Calculated properties

Task: estimate the TASK result for interstitial indium near the interface between amorphous HfO2 and the underlying amorphous InGaZn4O7 (on the a-HfO2 side, 0.4 Å from interface 1, bonds to O: 4 at charge +3, 3 at charge +1) (remark: one site in one model; a metastable level in HSE06; includes a wider rearrangement of the stack; the defect moves or rebonds away from this site; not converged with the cell's size; the same calculation in HSE06 missed its lab check).
Answer: trap energy ET − EV for the +2/+1 transition, with respect to the a-InGaZn4O7 valence band 2.18 eV

Q: What does r2SCAN give for N substituting for O near the a-Al2O3/a-InGaZn4O7 interface (2.2 angstroms inside the InGaZn4O7 (amorphous) from interface 1) (remark: one site in one model; the glass itself may hold the carrier; includes a wider rearrangement of the stack; the same calculation in HSE06 missed its lab check)?
A: The trap energy ET − EV for the +5/+4 transition, with respect to the a-InGaZn4O7 valence band is 0.26 eV and the trap energy ET − EV for the +4/0 transition, with respect to the a-InGaZn4O7 valence band is 0.40 eV.